Calculated properties

Q: What does MACE-MPA-0 (machine-learned potential) give for Ag4PdNiSn2 (Pm) (+2% biaxial strain in the (001) plane)?
A: The strain-induced change in total energy is 4.570 meV per atom and the avg. in-plane stress (+ = tension) is 2.081 GPa.

Q: What does PBE+D4 give for a sheet of CaZnCl4 (+0.75% biaxial strain in its plane)?
A: The strain-induced change in total energy is 0.485 meV per atom and the mean in-plane 2D stress (positive = tensile) is 0.309 N/m.

Task: estimate the MACE-MPA-0 (machine-learned potential) result for SnGe2SiO8 (Imm2, no. 44) (ε_biax = +3% in the (100) plane).
Answer: strain-induced change in total energy 27.17 meV per atom and avg. in-plane stress (+ = tension) 13.64 GPa

Q: What does PBE give for Zn2InAl3O8 (Cm, no. 8) (ε_biax = -3% in the (010) plane)?
A: The strain-induced change in total energy is 17.56 meV per atom and the avg. in-plane stress (+ = tension) is -8.581 GPa.